Crystal	Space group	System	Theory	Remark	Result
N_Si at a Si dangling-bond site backed by three Si atoms near the Si(001)/HfO2 interface	-	0.6 Å into the Si from interface 1, the upper (001) face of Si against HfO2	r²SCAN	one site in one model; shallow levels aren't counted	most stable charge state over the full Si bandgap 0.00 e
TiO2 (rutile phase, 8-f.u. supercell, 1 Ti replaced with Ge)	-	(110) film at -2% biaxial strain, space group C2/m, the ideal rutile cell's axes a ≤ b	LDA	the same calculation in r2SCAN+rVV10 missed its lab check; for one orientation of the dopants; r2SCAN+rVV10 missed a lab check of how strain shifts anatase's soft mode; undoped rutile TiO2 comes out much too soft	frequency of the soft mode polarized along a 79 cm^-1; polar soft-mode frequency ω_SM along b 79 cm^-1; soft-mode wavenumber along c 233 cm^-1; soft-mode share of the a-axis lattice permittivity 0.12; soft-mode fraction of the ionic dielectric constant along b 0.12; fraction of the c-axis ionic permittivity due to the soft mode 0.21
gas-phase ion-pair formation e⁻ + Al(OiPr)2 → Al(OiPr)⁺ + OiPr⁻ + e⁻	-	-	B2GP-PLYP-D3(BJ)//ωB97X-D3(BJ)	not checked against measurements	0 K thermochemical limit for the reaction 9.53 eV
gaseous cyclo[CH(CH2CH3)CH2CH2CH2CH2CH2]	-	10 Pa in 100 Pa of N2	unimolecular rate theory on r2SCAN-D4//PBE0-D3(BJ)	the same calculation in ωB97M-V missed its lab check on main-group rates; faster routes may be missing	upper-limit log10 k_tot (k_tot in s⁻¹), single-step unimolecular dissociation, all channels, 100 °C -24.4; upper-limit log10 k_tot (k_tot in s⁻¹), single-step unimolecular dissociation, all channels, 200 °C -14.8; upper-limit log10 k_tot (k_tot in s⁻¹), single-step unimolecular dissociation, all channels, 300 °C -8.6; upper-limit log10 k_tot (k_tot in s⁻¹), single-step unimolecular dissociation, all channels, 400 °C -4.3; T(k_tot,upper = 0.01 s⁻¹) for one-step unimolecular decomposition 465 °C
am-InGaZnO4	-	In atom (bonded to 5 O at 2.09 to 2.24 Å), defect-free, quenched sample 1	LAK on r2SCAN geometries	such values missed their lab check, which had only other elements; a learned potential made the glass	C_Q(¹¹⁵In) 313 MHz
Ti-doped polar orthorhombic Hf0.5Zr0.5O2 (Pca2₁) with Ti on 6.25% of cation sites	-	(001) film at -1% biaxial strain, one quasi-random Hf15Zr15Ti2O64 cell, single domain, axis 1 the long one and 3 along the polarization as counted from fluorite	PBEsol	not checked against measurements	effective thin-film piezoelectric coefficient d33,f (substrate-clamped, along the surface normal) -3.10 pm/V
aqueous-phase Ge-H cleavage reaction between HF and the GeH(SiH3)(OH)-H cluster representing SiGe	-	3 further explicit waters, etchant at 1 mol/L, associative path	ωB97M-V/SMD//B3LYP-D4	this method missed its lab check	relative electronic energy of the pre-reactive complex (separated reactants set to zero) -31.2 kJ mol⁻¹; electronic energy of TS1 (Ge–F bond formation and 4 H transfers) relative to the separated reactants 12.9 kJ mol⁻¹; E_el(adduct intermediate) − E_el(separated reactants) -48.6 kJ mol⁻¹; electronic energy of the second transition state relative to the separated reactants (Ge-H breaks and 4 H transfers) 83.6 kJ/mol; electronic energy of the post-reaction complex with respect to the separated reactants -39.2 kJ mol⁻¹
clean ruthenium (0001) surface	-	tricarbonyl(trimethylenemethane)ruthenium adsorbed on a full inhibitor layer of trimethylamine (bound by NMe3 → C3H8N* + ½ H2; 3.2 per nm²), less one molecule per cell,, 1.57 nm² cell	r2SCAN+rVV10	not checked against measurements; it binds more strongly between the inhibitors	energy change on adsorption of the intact molecule (negative if bound) -0.82 eV
amorphous indium gallium zinc oxide with an atomic ratio of In:Ga:Zn = 2:1:1	-	In atom (bonded to 6 O; 3.39 Å from the defect) at interstitial H (charge -1; as a hydroxyl; nearest metals In at 2.7 Å, In at 2.8 Å, In at 2.9 Å, Ga at 2.9 Å and Ga at 2.9 Å)	HSE06 on r2SCAN geometries	such values missed their lab check, which had only other elements; a learned potential made the glass; metals trap two of the electrons, and in HSE06 such forms are almost never as stable as charge +1; includes a lasting rearrangement of the glass; the sign means little, as η is near 1	C_Q(¹¹⁵In) -161 MHz
bare Pt(111)	-	reaction HfCl4 → HfCl3* + Cl* at a full inhibitor layer of acetylacetone (enol) (bound by Hacac → C5H7O2* + ½ H2; 2.4 per nm²), less one molecule per cell,, 1.67 nm² cell	optB88-vdW//r2SCAN+rVV10	not checked against measurements; from a constrained structure, not a true saddle	E_TS − E(separated reactants) -1.49 eV; reaction barrier from the adsorbed state 0.28 eV; change in transition-state energy on inhibition, inhibited minus uninhibited, most favourable site on each surface -0.27 eV
clean RuAl(110)	-	surface Ru atom (bonded to H, 6 Al and 4 Ru; level with the adsorbate-free surface's top heavy atom; one of 2 alike) beside reacted HI (split into I (on Ru) and H (on Ru)), coverage 1.00 per nm²	PBEsol ΔSCF on r2SCAN+rVV10 geometries	its lab check passed, but had no case like this; its calibration, in a metal, may not carry over; other products may be lower	Fermi-referenced Ru 3d5/2 XPS binding energy calibrated to a single measured peak 278.63 eV
Ir	Fm-3m	Zn_Ir at the (111) CTB	r²SCAN	this method missed its lab check	change in fault energy per 1% of sites, estimated for a dilute random solid solution -7.4 mJ/m²
isolated neutral V–Ba atom pair	-	lowest electronic state found, relative to the separate atoms	scalar-relativistic MP2	not checked against measurements	pair potential V(r) at r = 1 Å 166.8 eV; pair potential V(r) at r = 1.1 Å 108.4 eV; pair potential V(r) at r = 1.2 Å 72.00 eV; pair potential V(r) at r = 1.3 Å 47.12 eV; pair potential V(r) at r = 1.8 Å 4.991 eV
electron-impact ion-pair formation from gas-phase NbF5 giving NbF4⁺ and F⁻	-	-	PBE0-D3(BJ)//ωB97X-D3(BJ)	not checked against measurements	0 K thermochemical limit for the reaction 10.15 eV
Cp adsorbates on Mo3Si(110) with Si termination	-	2.03 nm² cell	RPBE//rev-vdW-DF2	not checked against measurements	adlayer formation energy per adsorbate at 3.9/nm², with gaseous CH4 and H2 as reference states 7.27 eV; adlayer formation energy per adsorbate at 4.4/nm², with gaseous CH4 and H2 as reference states 7.29 eV; adlayer formation energy per adsorbate at 4.9/nm², with gaseous CH4 and H2 as reference states 7.57 eV; adlayer formation energy per adsorbate at 5.9/nm², with gaseous CH4 and H2 as reference states 7.95 eV
Σ5 (001) twist grain boundary in rock-salt MgO	-	-	r²SCAN	not checked against measurements; the cut leaves faces that lie above the crystal's plain ones	separation energy 1.15 J/m^2
clean TiN(100)	-	C atom (bonded to 3 H and C) of intact adsorbed BuNH2, coverage 0.86 per nm²	PBEsol ΔSCF on r2SCAN+rVV10 geometries	not checked against measurements; the hole is probably overscreened in this small cell	core-level C 1s binding-energy shift (relative to C bonded to 3 H and C in gaseous BuNH2, after adding the adsorbate-free surface's work function) -1.54 eV
gaseous Rh(MeCp)	-	-	r2SCAN-D4//ωB97X-D3(BJ)	the singlet is spin-contaminated, so the true gap may be twice this	singlet–triplet splitting E(S) − E(T) 23.5 kJ mol⁻¹
TiCl(OH)2⁻(g) → TiCl(OH)(g) + OH⁻(g)	-	-	ωB97M-V//ωB97X-D3(BJ)	not checked against measurements; a ground state's spin is unsure	fragmentation energy at 0 K 3.95 eV
gaseous TaCl(OMe)⁻	-	triplet, anion of: chloro(methoxo)tantalum	B2GP-PLYP-D3(BJ)//ωB97X-D3(BJ)	the singlet is spin-contaminated, so the true gap is probably about twice this; a ground state's spin is unsure	singlet–triplet electronic energy gap (E_S − E_T) 0.21 eV
the gas-phase ion-pair formation e⁻ + SnCl(OEt) → Sn(OEt)⁺ + Cl⁻ + e⁻	-	-	ωB97M-V//ωB97X-D3(BJ)	not checked against measurements	0 K thermochemical limit for the reaction 6.95 eV
tungsten in place of indium plus added hydrogen close to where amorphous Al2O3 meets the (001) surface of bixbyite-phase In2O3	-	0.9 Å into the bixbyite In2O3 from interface 1	HSE06	one site in one model	net magnetic moment (spin only) in charge state 0 2 Bohr magnetons; highest Hirshfeld atomic spin density, on W, q = 0 1.56 Bohr magnetons
amorphous SiO2 with 4.1 OH per nm²	-	reaction Ru(dmbd)(CO)3 → Ru(dmbd)(CO)2* + CO (Ru(dmbd)(CO)3 = tricarbonyl(2,3-dimethylbutadiene)ruthenium) at a full inhibitor layer of bis(dimethylamino)dimethylsilane (bound by SiMe2(NMe2)2 + H* → SiC4H12N* + C2H7N; 2.1 per nm²), 1.45 nm² cell, gas at 10 Pa	transition-state theory on ωB97M-V//r2SCAN+rVV10	not checked against measurements; one patch of a glass that a learned potential made; the slab has a lower form; with estimated vibrations	log10 of the forward rate constant from the adsorbed state (s⁻¹) at 250 °C -7.2
GaN(0001) with three NH2 and one NH3 per four outermost Ga atoms, one on each	-	surface N atom (bonded to 4 Ga; 2.6 Å below the surface's top heavy atom; one of 12 alike)	HSE06 ΔSCF on r2SCAN+rVV10 geometries	its lab check passed, but had no case like this; the slab has an unscreened polarization field; the slab's own field lowers the top's lines by roughly 0.2 eV against the substrate's	XPS chemical shift of N 1s from the substrate component -0.02 eV
the gas-phase silylation SiBr4 + Si2H6 → SiH3SiBr3 + SiH3Br	-	-	r2SCAN-D4//ωB97X-D3(BJ)	not checked against measurements	enthalpy change from reactants to products at 298 K -11.4 kJ mol⁻¹
isolated neutral B–Na atom pair	-	lowest electronic state found, relative to the separate atoms	scalar-relativistic PBE0	not checked against measurements	pair potential V(r) at r = 1.2 Å 8.699 eV; pair potential V(r) at r = 1.3 Å 6.304 eV; pair potential V(r) at r = 1.4 Å 4.468 eV; pair potential V(r) at r = 1.5 Å 3.046 eV; pair potential V(r) at r = 1.6 Å 1.959 eV; pair potential V(r) at r = 1.8 Å 0.565 eV
the gas-phase dissociative ionization e⁻ + IrH(chd) → Ir(chd) + H⁺ + 2 e⁻	-	chd: 1,3-cyclohexadiene	PBE0-D3(BJ)//ωB97X-D3(BJ)	not checked against measurements	0 K thermochemical limit for the reaction 17.34 eV
Si(100)-(2×1), with one H on each dimer atom	-	ordered monolayer of the alkyne C8H6 (Si-H* + R-C≡CH → Si-CH=CHR*, R = phenyl), 3.38 molecules per nm², 2 per cell	BEEF-vdW on rev-vdW-DF2 geometries	not checked against measurements	ΔE_rxn per molecule (vs uncoated surface + gas, negative if favourable) -2.15 eV
Sr3Ti2O7 in the Ruddlesden-Popper structure with 4 substitutional Ca on the Sr sublattice per 2-formula-unit cell	-	lowest arrangement found, stress-free, space group Cmc21, the ideal Ruddlesden-Popper cell's axes a ≤ b	PBEsol	the same calculation in PBEsol on the r2SCAN+rVV10 structure missed its lab check	electronic dielectric constant along a 5.46; optical dielectric constant along the b axis 5.46; c-axis electronic dielectric constant 5.25
one added water molecule (whole or as two hydroxyls) in amorphous In-Ga oxide (In:Ga = 3:1)	-	at a site beside a void where it rests at charge 0 as two hydroxyls, with O bonded to Ga at 1.85 Å, In at 2.14 Å, and O bonded to In at 2.13 Å, In at 2.63 Å, Fermi level at the conduction band minimum, against water vapour	DD-PBE0	a learned potential made the glass; not checked against measurements, and a related check on crystals missed; without dispersion; one site in one model	formation energy in charge state 0 -0.88 eV
CTa2	P-3m1	Ru diffusion via vacancies, on Ta's site, paired with a vacancy of Ta	optB86b-vdW on r2SCAN geometries	not checked against measurements; a structure wasn't relaxed in its final electronic state	binding energy of the solute–vacancy pair (positive values mean binding) 0.38 eV
(101)-twin boundary in the C54 form of TiSi2	-	with a the shortest axis and c the longest	r²SCAN	not checked against measurements	separation energy 3.55 J/m^2